a free-standing (110) film of 6 cation layers cut from tetragonal (P42/nmc) Hf0.5Zr0.5O2 (indexed on a 3.6 × 3.6 × 5.2 Å cell, Hf and Zr in alternate planes, with 1 H2O taken up on each face per 26 Å² cell) was studied in r²SCAN+rVV10 (remark: not checked against measurements; it may have no barrier to the lower form; only metastable), where its relative energy (references: bulk monoclinic P21/c and free H2O, 0 K) equals 343.9 meV per cation and its energy relative to the most stable structure found for this film equals 130 meV per cation.
The reaction [C4H9O3P]H* + Hf(NMe2)4 → [C4H9O3P]Hf(NMe2)3* + HNMe2 (Hf(NMe2)4 = tetrakis(dimethylamido)hafnium) at a full inhibitor layer of butylphosphonic acid (bound by BuPO3H2 → PC4H10O3* + ½ H2; 5.6 per nm²), less one molecule per cell, on bare TiN(100) (1.78 nm² cell, gas at 10 Pa) was studied in transition-state theory on r²SCAN+rVV10 (remark: not checked against measurements; an unconfirmed saddle; with estimated vibrations), where its log10 of the net rate per site in s⁻¹ at 150 °C, for this reaction in the absence of competing ones equals -18.3, its log10 of the net rate per site in s⁻¹ at 250 °C, for this reaction in the absence of competing ones equals -16.3 and its log10 of the net rate per site in s⁻¹ at 350 °C, for this reaction in the absence of competing ones equals -14.8.
Within r²SCAN+rVV10 on rev-vdW-DF2 geometries, an ordered monolayer of the phosphonic acid C12H11O3P (R-PO(OH)2 → RPO3H* + ½ H2, R = biphenyl-4-yl) on (110) face of bare tungsten (4.04 molecules per square nanometre, with 2 in the computational cell) (remark: this kind of calculation missed its lab check; such changes were mostly too negative) is found to have a work-function modification Δϕ due to the coating of -3.03 eV.
Within RPBE//rev-vdW-DF2, CH2NH2* → CH2* + NH2* on Si-terminated Mo3Si(110) is found to have an intrinsic activation energy of the surface step, from the adsorbed reactant of 1.21 eV.
Within r²SCAN with spin–orbit coupling + Boltzmann transport with a constant mean free path, YPdSi [Pmmn] (r2SCAN-relaxed structure, a < c < b) (remark: the same calculation in r2SCAN missed its lab check; so anisotropic that a polycrystal's value can lie far from the mean) is found to have an apparent carrier concentration from the magnitude of the mean Hall coefficient at 295 K of 1.55 ×10²² cm⁻³ and a μH/λ at 295 K (mean free path λ in nm) of 1.55 cm²/(V s).
Within rev-vdW-DF2, Si2H6* → 2 SiH3* on F-precovered Mo(110) (7.1 F/nm²) (slab cell with a surface area of 1.12 nm²) (remark: this method missed its lab check on clean surfaces' barriers; the layer rearranges into a higher form than its reference, and a lower one may exist; an adsorbed state may be short-lived; further bonds break past the saddle) is found to have an Ea of the reverse step, with the products adsorbed apart as the reference of 1.08 eV.
Within PBEsol on r²SCAN geometries, slip by 1/6[11-2] on (111) in SiC [F-43m] (in the glide set) (remark: not checked against measurements) is found to have an unstable SFE with out-of-plane relaxation only of 2910 mJ/m² and a generalised stacking fault energy at complete slip, with relaxation restricted to the normal direction of -2.6 mJ/m².
an extra O atom in amorphous Ta50N32O18 (in one cell, at the highest saddle of the easiest endless path, with nearby atoms Ta 1.94, Ta 2.01, Ta 2.10 Å away) was studied in r2SCAN (remark: a learned potential made the glass), where its imaginary vibrational frequency of O in the fixed host (lowest of three modes) equals 234 cm⁻¹, its frozen-host O vibrational frequency ν2 (second of three in ascending order) equals 464 cm-1 and its vibrational frequency ν_max of O (highest of 3 modes, fixed host) equals 732 cm-1.
Within scalar-relativistic ωB97M-V, an isolated neutral Ar–Sr atom pair (lowest-energy spin-unrestricted solution found) (remark: unlike r2SCAN's) is found to have a difference between the numbers of majority- and minority-spin electrons at 1.1 Å of 2.
Within r²SCAN+rVV10, the removal of one surface atom as AlI2(g) on initially unpassivated aluminum (111) surface with iodine adsorbed to an areal density of 7.3 atoms/nm² (0.83 nm² slab cell) (remark: not checked against measurements; a rebuilt layer, which a real surface needn't reach; an upper bound) is found to have an energy cost of removal at the easiest site found, with any ligands abstracted from the surface of 2.23 eV.
ZrPtGe [Pnma] (at the r2SCAN equilibrium geometry, lattice constants ordered b < a < c) was studied in HSE06 (remark: its Fermi surface is small, so slight doping could change this greatly), where its G/A (ballistic) across (001) equals 0.0340 ×10¹⁵ S/m², its G/A (ballistic) across (100) equals 0.0313 ×10¹⁵ S/m², its G/A (ballistic) across (010) equals 0.0499 ×10¹⁵ S/m², its G/A (ballistic) across (110) equals 0.0468 ×10¹⁵ S/m², its G/A (ballistic) across (101) equals 0.0333 ×10¹⁵ S/m² and its G/A (ballistic) across (011) equals 0.0470 ×10¹⁵ S/m².
A B–C defect pair (B(Si)–C(Si)) in β-trisilicon tetranitride (charge +1, Cs symmetry, atom: the defect's C, with 3 N as neighbours) was studied in r2SCAN (remark: further local modes may be missing), where its largest eigenvalue of the on-site force-constant matrix (all other atoms held fixed) equals 52.7 eV/Å², its intermediate principal value of the onsite force-constant tensor Φii (all other atoms clamped) equals 47.5 eV/Å² and its minimum principal value of the onsite force-constant tensor Φii (all other atoms clamped) equals 20.2 eV/Å².
The reaction Si-O + H2 → Si-H + H-O of one molecule with one Si-O bond in amorphous-phase SiO2 (3-bond average, typical sites) was studied in r²SCAN on r²SCAN+rVV10 geometries (remark: the same calculation in r2SCAN+rVV10 missed its lab check on reaction energies; a learned potential made the glass), where its product-state energy with the free molecule plus empty glass as the zero of energy (negative = more stable) equals 1.61 eV.
the third transition state in the aqueous cleavage of the Ge-Cl bond of Ge(OH)3-Cl by water (3 further explicit waters, in pure water, associative path; at this point: Ge-Cl breaks) was studied in ωB97M-V/SMD//B3LYP-D4, where its Ge-Cl Wiberg bond order (bond to the leaving group) equals 0.27, its IAO-derived charge of the germanium center equals 1.70 e and its charge of the departing Cl atom in the intrinsic atomic orbital basis equals -0.72 e.
Within optB86b-vdW, a bilayer of GaSe-type In2SSe (S-In-In-Se from the bottom) on InSe in AbbA BccB stacking (bottom-up stacking notation, uppercase anions, strained into a commensurate 1×1 cell) (remark: not checked against measurements; sensitive to the choice of valence shells) is found to have a vertical distance between the nearest atomic planes of adjacent layers of 2.954 Å.
F trapped at a vacancy of Ti in TiSi2 (titanium disilicide) [Fddd] (1 Si and 1 Ti around the fluorine atom) was studied in r2SCAN, where its Bader charge on F equals -0.92 e and its QTAIM atomic basin volume of F equals 10.4 Å^3.
Within PBE0-D3(BJ)/SMD//B3LYP-D4 with 12 explicit outer waters, the reaction of [RuF2(OH)2(H2O)2] with HF in water to give [RuF3(OH)(H2O)2] and H2O (remark: not checked against measurements, and ωB97M-V/SMD's mean absolute error on binding constants is 1.8 log units) is found to have a logarithm of the equilibrium constant (log_10 K) at 25 °C of -1.1.
Within r²SCAN+rVV10//rev-vdW-DF2, the reaction Ni(CH2CHCH2)(Cp)* → Ni(CH2CHCH2)* + (Cp)* on Ni(111) (remark: this method puts whole depositions too far uphill) is found to have a reaction energy for separately adsorbed reactants and products of -1.48 eV.
La2Al3Ge4 [Cmce] (r2SCAN-relaxed structure, a < c < b) was studied in PBEsol, where its ρ₀λ product along a (constant mean free path approximation) equals 17.8 ×10⁻¹⁶ Ω m², its ρ₀λ product along b (constant mean free path approximation) equals 52.6 ×10⁻¹⁶ Ω m², its ρλ along the c axis at constant λ equals 30.1 ×10⁻¹⁶ Ω m² and its ratio λ/⟨σ⟩ of mean free path to direction-averaged conductivity (constant λ) equals 27.6 ×10⁻¹⁶ Ω m².
the ion-pair process e⁻ + RuBr2(CO)3 → [RuBr2(CO)2]⁻ + [CO]⁺ + e⁻ (gas phase) was studied in ωB97M-V//ωB97X-D3(BJ) (remark: not checked against measurements), where its Eth (thermochemical, 0 K) equals 12.18 eV.
Within PBE0-D3(BJ)//ωB97X-D3(BJ), the gas-phase silylation SiH(CH3)3 + SiH4 → CH3Si(CH3)2SiH3 + H2 (remark: not checked against measurements) is found to have an enthalpic barrier at 298 K from infinitely separated reactants along the singlet reaction path of 275.4 kJ mol⁻¹.
the gas-phase reaction Si(nBu)(NMe2)3 → Si(NMe2)3 + nBu was studied in PBE0-D3(BJ), where its bond dissociation energy at 298 K (as an enthalpy) equals 353.9 kJ mol⁻¹ and its reaction entropy at 298 K and 1 bar equals 222 J/(mol K).
A Cl atom (bonded to Si of the surface; one of 2 alike) of reacted MoOCl4 (split into Cl2MoO (on Si) and 2 × Cl (on Si)) on clean Si(100)-p(2×2) surface with asymmetric dimers (adsorbed at an areal density of 0.85/nm²) was studied in r²SCAN ΔSCF on r²SCAN+rVV10 geometries (remark: not checked against measurements; other products may be lower), where its Cl 2p3/2 core-level shift with respect to Mo-bound Cl in gaseous MoOCl4 equals -1.77 eV, its Cl 2p3/2 BE shift, initial-state part (reference: Cl bonded to Mo in gas-phase MoOCl4) equals -0.50 eV and its core-hole screening part of the Cl 2p3/2 CLS relative to Cl bonded to Mo in an isolated MoOCl4 molecule equals -1.27 eV.
gaseous Sb(OH) (name: hydroxoantimony) was studied in binary-encounter-Bethe (BEB) theory on Hartree-Fock orbitals with an ωB97M-V threshold (remark: not checked against measurements), where its total ionization cross section at an incident electron energy of 70 eV equals 6.36 Å², its total ionization cross section at an incident electron energy of 100 eV equals 5.99 Å², its total ionization cross section at an incident electron energy of 200 eV equals 4.58 Å², its total ionization cross section at an incident electron energy of 500 eV equals 2.63 Å² and its total ionization cross section at an incident electron energy of 1000 eV equals 1.58 Å².
Randomly placed interstitial H atoms in RuAl (ruthenium monoaluminide) [Pm-3m] (6.1 defects per 100 lattice sites) was studied in PBEsol, where its rms displacement u_rms of atoms from their lattice sites equals 0.05 Å, its largest principal strain against the perfect crystal at equal volume (in any cell, uncertain by up to 2 points) equals 0.1 %, its average number of Al neighbors per interstitial atom equals 2 and its average number of Ru neighbors per interstitial atom equals 2.
Within B2GP-PLYP-D3(BJ)//ωB97X-D3(BJ), the gas-phase ion-pair formation e⁻ + InH2(tBu) → InH2⁻ + tBu⁺ + e⁻ (remark: not checked against measurements) is found to have an Eth (thermochemical, 0 K) of 7.63 eV.
the 180-degree domain wall lying in (100) in ferroelectric Pca21 HfO2 (with the tetragonal pattern reversed and the polar layers in register, strained across the polar axis by 0% along a and +1.5% along b) was studied in HSE06 on r²SCAN+rVV10 geometries (remark: not checked against measurements), where its calculated band gap (of a single domain, on the supercell's k-mesh) equals 6.1 eV, its calculated band gap (with the walls, on the supercell's k-mesh) equals 6.1 eV, its E_VBM − E_VBM(single domain) equals -0.03 eV and its conduction band offset relative to a single domain equals -0.05 eV.
Within harmonic transition-state theory on RPBE//rev-vdW-DF2, the dissociation of adsorbed SiH into adsorbed H and Si on Rh(111) (remark: the saddle is mainly another motion than the bond's breaking) is found to have a log10 of the forward rate coefficient in s⁻¹ at 200 °C of 6.8, a log10 of the forward rate coefficient in s⁻¹ at 300 °C of 7.9, a log10 of the forward rate coefficient in s⁻¹ at 400 °C of 8.7 and a log10 of the reverse rate constant in s⁻¹ at 300 °C, per site at unit coverages of 7.5.
The reaction GeCl4(g) → GeCl3* + Cl* (dissociative adsorption) at two bonded surface atoms (bare Ge and bare Ge) on Ge(110) surface with all other surface sites capped by H (in-plane supercell area 1.36 nm²) was studied in r²SCAN+rVV10, where its d(Ge–Ge) at the TS (bond formed) equals 3.36 Å, its TS distance between the Cl and Ge atoms that become bonded equals 2.61 Å, its transition-state interatomic distance of the Ge–Cl bond broken in the reaction equals 2.26 Å and its νi(TS), lower bound equals 97 cm-1.
Within CCSD(T)//ωB97X-D3(BJ), the gas-phase dissociation BCl(NMe2) → BCl + NMe2 (remark: not checked against measurements) is found to have a dissociation energy at 0 K of 3.57 eV.
An Ag–vacancy defect pair (Ag(Ru)–Vac(Ru)) in Ru (elemental ruthenium) (in the lowest-energy configuration along its migration path) was studied in RPBE (remark: a rival form or path lies close; the same calculation in PBEsol missed its lab check), where its minimum principal component of the elastic dipole tensor (positive = expansive) equals -2.1 eV, its median of the three elastic dipole tensor eigenvalues (positive when the crystal tends to expand) equals -1.5 eV and its largest principal value of the elastic dipole tensor (positive for lattice expansion) equals 1.8 eV.
A C atom (bonded to H, 2 C and Ru; one of 9 alike) of intact adsorbed RuCp2 on Ir(111), with a quarter layer of O in fcc hollows (2×2) (coverage 0.98 per nm²) was studied in PBEsol ΔSCF on r²SCAN+rVV10 geometries (remark: not checked against measurements; partly dissociated, with a bond stretched by over 18%; the hole is probably overscreened in this small cell), where its C 1s core-level shift (CLS) referenced to C with one H, 2 C and one Ru as neighbors in the free ruthenocene molecule, with the adsorbate-free substrate's work function added equals 0.73 eV.